DFT results

Q: What does r2SCAN give for an In atom (bonded to 4 O and 1 H; to 5 O without the defect; 1.99 Å from the defect) at an O vacancy with one H 2.6 Å away (charge -1; as H on metal; the missing O was bonded to 3 In; the metals nearest to the vacant site are In at 1.9 Å, In at 2.2 Å, In at 2.3 Å, In at 2.9 Å and Zn at 3.2 Å) in In-Ga-Zn oxide (amorphous, 10:1:1 metal atomic ratio) (remark: not checked against measurements; a learned potential made the glass; it may ionize in a larger cell; metals trap two of the electrons, and in HSE06 such forms are almost never as stable as charge +1; without the cell's charged background, about 0.2 eV higher per unit of positive charge; with the core hole its sign may differ)?
A: The initial-state In 1s core-level binding energy shift relative to the In average in the defect-free film is 0.40 eV and the initial-state In 1s core-level binding energy shift relative to the same atom in the defect-free structure is 0.26 eV.

Task: estimate the r2SCAN result for an In atom (bonded to 5 O; 3.72 Å from the defect) at an O vacancy (charge 0; the missing O was bonded to 1 In and 2 Ga; nearest metals Ga at 1.5 Å, In at 1.9 Å, Ga at 2.2 Å, Ga at 3.4 Å and Ga at 3.5 Å) in In-Ga-Zn oxide (amorphous, 3:2:1 metal atomic ratio) (remark: not checked against measurements; a learned potential made the glass; with the core hole its sign may differ).
Answer: initial-state In 1s core-level binding energy shift relative to the In average in the defect-free film 0.12 eV and initial-state In 1s core-level binding energy shift relative to the same atom in the defect-free structure 0.01 eV

Task: estimate the r2SCAN result for an In atom (bonded to 5 O; 2.61 Å from the defect) at interstitial H (charge -1; as a hydroxyl; nearest metals In at 2.5 Å, In at 2.5 Å, In at 2.6 Å, In at 2.9 Å and In at 2.9 Å) in amorphous indium-zinc oxide (5:1 In:Zn) (remark: not checked against measurements; a learned potential made the glass; the structure isn't a minimum in HSE06; it may ionize in a larger cell; metals trap two of the electrons, and in HSE06 such forms are almost never as stable as charge +1; includes a lasting rearrangement of the glass; without the cell's charged background, about 0.2 eV higher per unit of positive charge; with the core hole its sign may differ).
Answer: initial-state In 1s core-level binding energy shift relative to the In average in the defect-free film 0.35 eV and initial-state In 1s core-level binding energy shift relative to the same atom in the defect-free structure -0.06 eV

Q: What does r2SCAN give for an In atom (bonded to 5 O and 1 H; to 6 O without the defect; 2.31 Å from the defect) at an O vacancy holding one H (charge +1; as H on metal; the missing O was bonded to 3 In and 1 Zn; nearest metals In at 2.0 Å, Zn at 2.3 Å, In at 2.4 Å, In at 2.5 Å and Zn at 2.8 Å) in In-Ga-Zn oxide (amorphous, 2:1:3 metal atomic ratio) (remark: not checked against measurements; a learned potential made the glass; without the cell's charged background, about 0.2 eV higher per unit of positive charge; with the core hole its sign may differ)?
A: The initial-state In 1s core-level binding energy shift relative to the In average in the defect-free film is -0.18 eV and the initial-state In 1s core-level binding energy shift relative to the same atom in the defect-free structure is 0.23 eV.

Task: estimate the r2SCAN result for an In atom (bonded to 4 O; 3.84 Å from the defect) at an O vacancy (charge +2; the missing O was bonded to 4 Zn; nearest metals Zn at 1.8 Å, Zn at 1.9 Å, Zn at 2.0 Å, Zn at 2.1 Å and Zn at 3.0 Å) in amorphous indium-zinc oxide (1:3 In:Zn) (remark: not checked against measurements; a learned potential made the glass; without the cell's charged background, about 0.2 eV higher per unit of positive charge; with the core hole its sign may differ).
Answer: initial-state In 1s core-level binding energy shift relative to the In average in the defect-free film 0.42 eV and initial-state In 1s core-level binding energy shift relative to the same atom in the defect-free structure -0.05 eV

Task: estimate the r2SCAN result for an In atom (bonded to 6 O; to 5 O without the defect; 2.91 Å from the defect) at interstitial H (charge -1; as a hydroxyl; nearest metals Ga at 2.3 Å, Ga at 2.6 Å, In at 2.6 Å, Ga at 2.7 Å and In at 2.7 Å) in amorphous In-Ga oxide (In:Ga = 1:1) (remark: not checked against measurements; a learned potential made the glass; metals trap two of the electrons, and in HSE06 such forms are almost never as stable as charge +1; includes a lasting rearrangement of the glass; without the cell's charged background, about 0.2 eV higher per unit of positive charge; with the core hole its sign may differ).
Answer: initial-state In 1s core-level binding energy shift relative to the In average in the defect-free film -0.27 eV and initial-state In 1s core-level binding energy shift relative to the same atom in the defect-free structure -0.32 eV

Q: What does r2SCAN give for an In atom (bonded to 6 O; 2.71 Å from the defect) at interstitial H (charge -1; as a hydroxyl; nearest metals In at 2.6 Å, In at 2.7 Å, In at 2.7 Å, In at 2.7 Å and In at 2.9 Å) in amorphous In2O3 (remark: not checked against measurements; a learned potential made the glass; it may ionize in a larger cell; metals trap two of the electrons, and in HSE06 such forms are almost never as stable as charge +1; without the cell's charged background, about 0.2 eV higher per unit of positive charge; with the core hole its sign may differ)?
A: The initial-state In 1s core-level binding energy shift relative to the In average in the defect-free film is 0.21 eV and the initial-state In 1s core-level binding energy shift relative to the same atom in the defect-free structure is 0.14 eV.

Task: estimate the r2SCAN result for an In atom (bonded to 6 O; 2.82 Å from the defect) at interstitial H (charge -1; as a hydroxyl; nearest metals In at 2.8 Å, In at 2.8 Å, In at 3.0 Å, In at 3.0 Å and In at 3.2 Å) in amorphous indium-gallium oxide (2:1 In:Ga) (remark: not checked against measurements; a learned potential made the glass; metals trap two of the electrons, and in HSE06 such forms are almost never as stable as charge +1; includes a lasting rearrangement of the glass; without the cell's charged background, about 0.2 eV higher per unit of positive charge; with the core hole its sign may differ).
Answer: initial-state In 1s core-level binding energy shift relative to the In average in the defect-free film -0.07 eV and initial-state In 1s core-level binding energy shift relative to the same atom in the defect-free structure -0.27 eV

Task: estimate the r2SCAN result for an In atom (bonded to 6 O; 3.91 Å from the defect) at an O vacancy holding two H (charge 0; as two H on metals; the missing O was bonded to 2 In and 1 Zn; nearest metals Zn at 2.0 Å, In at 2.1 Å, Zn at 2.9 Å, In at 3.1 Å and Zn at 3.4 Å) in In-Ga-Zn oxide (amorphous, 2:1:2 metal atomic ratio) (remark: not checked against measurements; a learned potential made the glass; includes a lasting rearrangement of the glass; with the core hole its sign may differ).
Answer: initial-state In 1s core-level binding energy shift relative to the In average in the defect-free film -0.13 eV and initial-state In 1s core-level binding energy shift relative to the same atom in the defect-free structure 0.42 eV

Task: estimate the r2SCAN result for an In atom (neighbours O at 2.02, 2.08, 2.18 and 2.49 Å; H at 1.78 Å; nearest metal In at 3.12 Å; 1.78 Å from the defect) at interstitial H (charge -1; as H on metal; nearest metals In at 1.8 Å, In at 2.0 Å, Ga at 2.8 Å, Ga at 2.8 Å and In at 3.2 Å) in amorphous indium-gallium oxide (1:5 In:Ga) (remark: not checked against measurements; a learned potential made the glass; usually not the lowest form at this charge; includes a lasting rearrangement of the glass; without the cell's charged background, about 0.2 eV higher per unit of positive charge; with the core hole its sign may differ).
Answer: initial-state In 1s core-level binding energy shift relative to the In average in the defect-free film 0.22 eV and initial-state In 1s core-level binding energy shift relative to the same atom in the defect-free structure -0.34 eV

Task: estimate the r2SCAN result for an In atom (bonded to 6 O; to 5 O without the defect; 2.72 Å from the defect) at interstitial H (charge -1; as a hydroxyl; nearest metals Zn at 2.5 Å, In at 2.6 Å, In at 2.7 Å, In at 2.7 Å and In at 2.7 Å) in amorphous InGaZnO4 (cooled at 3 K/ps) (remark: not checked against measurements; a learned potential made the glass; metals trap two of the electrons, and in HSE06 such forms are almost never as stable as charge +1; includes a lasting rearrangement of the glass; without the cell's charged background, about 0.2 eV higher per unit of positive charge; with the core hole its sign may differ).
Answer: initial-state In 1s core-level binding energy shift relative to the In average in the defect-free film -0.14 eV and initial-state In 1s core-level binding energy shift relative to the same atom in the defect-free structure 0.13 eV

Q: What does r2SCAN give for an In atom (bonded to 5 O; to 6 O without the defect; 2.55 Å from the defect) at an O vacancy (charge +2; the missing O was bonded to 3 In and 1 Zn; nearest metals In at 2.2 Å, Zn at 2.2 Å, In at 2.5 Å, In at 2.5 Å and Zn at 3.2 Å) in amorphous In-Zn oxide (In:Zn = 1:2) (remark: not checked against measurements; a learned potential made the glass; includes a lasting rearrangement of the glass; without the cell's charged background, about 0.2 eV higher per unit of positive charge; with the core hole its sign may differ)?
A: The initial-state In 1s core-level binding energy shift relative to the In average in the defect-free film is -0.05 eV and the initial-state In 1s core-level binding energy shift relative to the same atom in the defect-free structure is 0.14 eV.

Q: What does r2SCAN give for an In atom (bonded to 5 O; to 6 O without the defect; 2.71 Å from the defect) at an O vacancy (charge 0; the missing O was bonded to 4 In; nearest metals In at 1.9 Å, In at 2.2 Å, In at 2.3 Å, In at 2.7 Å and In at 3.9 Å) in In-Ga-Zn oxide (amorphous, 4:1:1 metal atomic ratio) (remark: not checked against measurements; a learned potential made the glass; with the core hole its sign may differ)?
A: The initial-state In 1s core-level binding energy shift relative to the In average in the defect-free film is -0.11 eV and the initial-state In 1s core-level binding energy shift relative to the same atom in the defect-free structure is 0.20 eV.

Q: What does r2SCAN give for an In atom (bonded to 5 O; 3.51 Å from the defect) at an O vacancy holding one H (charge -1; as H on metal; the missing O was bonded to 2 In and 2 Zn; nearest metals Zn at 1.7 Å, In at 2.2 Å, Zn at 2.3 Å, In at 2.6 Å and Zn at 3.7 Å) in In-Ga-Zn oxide (amorphous, 3:1:1 metal atomic ratio) (remark: not checked against measurements; a learned potential made the glass; it may ionize in a larger cell; metals trap two of the electrons, and in HSE06 such forms are almost never as stable as charge +1; without the cell's charged background, about 0.2 eV higher per unit of positive charge; with the core hole its sign may differ)?
A: The initial-state In 1s core-level binding energy shift relative to the In average in the defect-free film is 0.02 eV and the initial-state In 1s core-level binding energy shift relative to the same atom in the defect-free structure is -0.29 eV.

Task: estimate the r2SCAN result for an In atom (with a share of the trapped electrons; neighbours O at 2.08, 2.11 and 2.18 Å; nearest metal Ga at 2.71 Å; 1.66 Å from the defect) at an O vacancy (charge 0; the missing O was bonded to 2 In and 1 Ga; nearest metals Ga at 1.5 Å, In at 1.7 Å, In at 2.5 Å, Ga at 2.8 Å and Zn at 3.1 Å) in In-Ga-Zn oxide (amorphous, 2:3:1 metal atomic ratio) (remark: not checked against measurements; a learned potential made the glass; with the core hole its sign may differ).
Answer: initial-state In 1s core-level binding energy shift relative to the In average in the defect-free film 0.14 eV and initial-state In 1s core-level binding energy shift relative to the same atom in the defect-free structure 0.16 eV

Q: What does r2SCAN give for an In atom (bonded to 5 O; to 6 O without the defect; 2.36 Å from the defect) at an O vacancy with one H 3.1 Å away (charge -1; as H on metal; the missing O was bonded to 3 In; the metals nearest to the vacant site are In at 1.5 Å, In at 2.1 Å, In at 2.4 Å, Zn at 2.4 Å and In at 3.6 Å) in amorphous indium-zinc oxide (2:1 In:Zn) (remark: not checked against measurements; a learned potential made the glass; it may ionize in a larger cell; metals trap two of the electrons, and in HSE06 such forms are almost never as stable as charge +1; includes a lasting rearrangement of the glass; without the cell's charged background, about 0.2 eV higher per unit of positive charge; with the core hole its sign may differ)?
A: The initial-state In 1s core-level binding energy shift relative to the In average in the defect-free film is 0.43 eV and the initial-state In 1s core-level binding energy shift relative to the same atom in the defect-free structure is 0.74 eV.